PBEsol run on Hg6SSeTe4 (P3m1) finished: mean atomic volume = 32 A^3/atom